{"formula": "Hf₃In₃Ti₂", "sg": "P6₃/mcm, hexagonal", "xc": "PET-MAD-S 1.6 (machine-learned potential)", "compression modulus [GPa]": 102}
{"formula": "O₄TaTi", "sg": "P2₁/c, monoclinic", "xc": "DFT (PBEsol)", "compression modulus [GPa]": 223}
{"formula": "Ga₃InSe₄Te₂", "sg": "Cm, monoclinic", "xc": "PET-OMat-S (machine-learned potential)", "compression modulus [GPa]": 21}
{"formula": "Ag₂ScZn", "sg": "Cmcm, orthorhombic", "xc": "PET-OMat-S (machine-learned potential)", "compression modulus [GPa]": 82}
{"formula": "InNiTiZn", "sg": "F-43m, cubic", "xc": "PET-OMat-S (machine-learned potential)", "compression modulus [GPa]": 117}
{"formula": "Al₂Se₂Te", "sg": "Immm, orthorhombic", "xc": "HSE06 hybrid DFT", "compression modulus [GPa]": 55}
{"formula": "As₃Ga₆N₅Y₂", "sg": "Amm2, orthorhombic", "xc": "PET-MAD-S 1.6 (machine-learned potential)", "compression modulus [GPa]": 114}
{"formula": "At₂Cl₂Cs₂Pb", "sg": "I4/mmm, tetragonal", "xc": "PET-MAD-S 1.6 (machine-learned potential)", "compression modulus [GPa]": 14}
{"formula": "Co₆Ru", "sg": "R-3m, rhombohedral", "xc": "DFT (PBEsol)", "compression modulus [GPa]": 247}
{"formula": "AlFeMn₂Nb₂", "sg": "Cmcm, orthorhombic", "xc": "PET-OMat-S (machine-learned potential)", "compression modulus [GPa]": 171}
{"formula": "Mo₂Nb₃W", "sg": "Cmmm, orthorhombic", "xc": "MACE-MPA-0 (machine-learned potential)", "compression modulus [GPa]": 256}
{"formula": "GeNbPd", "sg": "Pnma, orthorhombic", "xc": "DFT (PBEsol)", "compression modulus [GPa]": 197}
{"formula": "SSiY₂", "sg": "I4₁/amd, tetragonal", "xc": "DFT (PBEsol)", "compression modulus [GPa]": 82}
{"formula": "CdHgMg₂Se₃Te", "sg": "P1, triclinic", "xc": "DFT (PBEsol)", "compression modulus [GPa]": 46}
{"formula": "CrGaRuV", "sg": "F-43m, cubic", "xc": "DFT (PBEsol)", "remark": "doubtful", "compression modulus [GPa]": 216}
{"formula": "AgBr₄ClPb₂", "sg": "C2/m, monoclinic", "xc": "DFT (PBEsol)", "compression modulus [GPa]": 37}
{"formula": "K₄O₄Th", "sg": "C2/m, monoclinic", "xc": "DFT (PBEsol)", "compression modulus [GPa]": 31}
{"formula": "Co₅CuGa₄", "sg": "P4/mmm, tetragonal", "xc": "DFT (PBEsol)", "compression modulus [GPa]": 201}
{"formula": "Al3GaP2As2", "sg": "I4/mmm", "xc": "DFT (PBEsol)", "compression modulus [GPa]": 97}
{"formula": "Al₃PtRhRu", "sg": "Amm2, orthorhombic", "xc": "PET-OMAD-S (machine-learned potential)", "compression modulus [GPa]": 197}
{"formula": "Cd₂HgMgTe₄", "sg": "I-4, tetragonal", "xc": "MACE-MPA-0+D3(BJ) (machine-learned potential)", "compression modulus [GPa]": 39}
{"formula": "AgAu₅Cu", "sg": "Imm2, orthorhombic", "xc": "EAM (force field)", "compression modulus [GPa]": 153}
{"formula": "Ca₃Ir₂Rh₆Sr", "sg": "R3m, rhombohedral", "xc": "PET-OMAD-S (machine-learned potential)", "compression modulus [GPa]": 140}
{"formula": "AgCl₂F₄FrSn", "sg": "C2, monoclinic", "xc": "HSE06 hybrid DFT", "compression modulus [GPa]": 14}